At the SCAN level, CaAgAuSiTe3Se (P1) (remark: doubtful: it includes the strain energy of another functional's geometry) shows a formation energy of -0.55 eV/atom.
At the DFT-HSE06 level, Cs4KCuO2Te (P4/mmm) shows a formation energy of -1.07 eV/atom.
According to vdW-DF2, tetragonal Lu₂FeGaC (P4/mmm) has a formation energy of -0.42 eV/atom.
At the DFT-r2SCAN level, tetragonal YSc₄Ir₅ (P4/mmm) shows a formation energy of -1.08 eV/atom.
According to PET-OMat-S (machine-learned potential), tetragonal VPt (P4/nmm) has a formation energy of -0.41 eV/atom.
According to DFT-PBEsol, orthorhombic Ru₃PtPdNi₇ (Fmmm) has a formation energy of 0.15 eV/atom.
At the DFT-r2SCAN level, orthorhombic Fe₃Al₂Si₄ (Cmcm) shows a formation energy of -0.25 eV/atom.
At the MACE-MPA-0 (machine-learned potential) level, tetragonal Sc₂FeGa₄Sn₂ (I4/mmm) shows a formation energy of -0.39 eV/atom.
According to MACE-MPA-0 (machine-learned potential), TiCu4Cd (F-43m) has a formation energy of -0.03 eV/atom.
At the MACE-MPA-0 (machine-learned potential) level, tetragonal Hf₂FeNi₉ (P4/mmm) shows a formation energy of -0.35 eV/atom.
At the SevenNet-0 (machine-learned potential) level, orthorhombic Ni₅Cu₃ (Cmmm) shows a formation energy of 0.03 eV/atom.
At the rev-vdW-DF2 level, hexagonal MoSTe (P6₃mc) shows a formation energy of -0.60 eV/atom.
At the DFT-PBEsol level, Fr2PtH4 (I4/mmm) shows a formation energy of -0.37 eV/atom.
At the rev-vdW-DF2 level, WSeS (Imm2) shows a formation energy of -0.76 eV/atom.
According to DFT-PBEsol, cubic PdAuAgIn (F4̄3m) has a formation energy of -0.25 eV/atom.
According to optB86b-vdW, tetragonal Pt₅Sn₂ (P4/mmm) has a formation energy of -0.35 eV/atom.